{"compound": "zirconium nickel boride ZrNi2B2", "space_group": "I4/mmm", "method": "DFT (r2SCAN)", "free-carrier plasma energy without interband screening [eV]": 4.87, "unscreened plasma energy (minimum over polarisation directions) [eV]": 3.87, "lowest bulk plasmon energy [eV]": 10.24, "Q_LSP (−ε′/ε″) at 633 nm": 0.35, "solar absorptance of an opaque sample [%]": 37, "visible light transmittance of a 10 nm film [%]": 31}
{"compound": "SrMoO3(SeO3)", "space_group": "P-1", "method": "DFT (r2SCAN)", "mean net atomic charge of Sr from Bader analysis [e]": 1.69, "mean net atomic charge of Mo from Bader analysis [e]": 2.83, "mean net atomic charge of Se from Bader analysis [e]": 2.10, "mean net atomic charge of O from Bader analysis [e]": -1.10}
{"compound": "C13H12N4O", "space_group": "P-1", "method": "r2SCAN+rVV10", "shortest C–H distance [Å]": 1.08, "shortest C–O distance [Å]": 1.23, "shortest C–N distance [Å]": 1.29, "nearest-neighbour spacing d(N–N) [Å]": 1.36, "nearest-neighbour spacing d(C–C) [Å]": 1.39}
{"compound": "indium uranium selenide In2USe3", "space_group": "C2/m", "method": "r2SCAN+rVV10", "abs(m_spin) on U (SOC) [μ_B]": 1.91, "total spin moment (SOC included) [μB per formula unit]": 1.90}
{"compound": "YPd2Zn3", "space_group": "P6/mmm", "method": "DFT (r2SCAN)", "second-order elastic constant C11 [GPa]": 171, "second-order elastic constant C12 [GPa]": 77.1, "second-order elastic constant C13 [GPa]": 91.0, "second-order elastic constant C33 [GPa]": 205, "second-order elastic constant C44 [GPa]": 44.9}
{"compound": "Mg-Ni-Ag compound Mg5NiAg2", "space_group": "Pbam", "method": "DFT (r2SCAN)", "abs. cross section per particle volume (small sphere in water, 400–700 nm) [μm²/μm³]": 13, "abs. cross section per particle volume (small sphere in water, 700–1350 nm) [μm²/μm³]": 3.3}
{"compound": "magnesium platinum germanide Mg2Pt9Ge", "space_group": "P4/mmm", "method": "DFT (r2SCAN)", "abs. cross section per particle volume (small sphere in water, 400–700 nm) [μm²/μm³]": 11, "abs. cross section per particle volume (small sphere in water, 700–1350 nm) [μm²/μm³]": 4.2}
{"compound": "SrIn6Sn2", "space_group": "P-3m1", "method": "DFT (r2SCAN)", "second-order elastic constant C11 [GPa]": 61.6, "second-order elastic constant C12 [GPa]": 43.8, "second-order elastic constant C13 [GPa]": 19.6, "second-order elastic constant C33 [GPa]": 65.5, "second-order elastic constant C44 [GPa]": 8.5, "second-order elastic constant C14 [GPa]": 1.4}
{"compound": "Zr-Ni-Zn compound Zr2NiZn16", "space_group": "R3m", "method": "DFT (r2SCAN)", "N_4d(EF) of Zr in states/(eV·Zr atom)": 1.08, "N_3d(EF) of Ni in states/(eV·Ni atom)": 0.63, "N_3d(EF) of Zn in states/(eV·Zn atom)": 0.007}
{"compound": "calcium niobium nitride Ca2NbN3", "space_group": "Cmc2_1", "method": "DFT (r2SCAN)", "electron band mass [m_e]": 1.30}
{"compound": "Cr-Mn-Ir compound CrMnIr6", "space_group": "P-6m2", "system": "iridium-193 Mössbauer spectra", "method": "DFT (r2SCAN)", "average isomer shift relative to Ir metal [mm/s]": 0.49}
{"compound": "Y-Ni-Au compound Y3NiAu", "space_group": "C2/m", "method": "DFT (r2SCAN)", "ΔHf [eV atom⁻¹]": -0.46}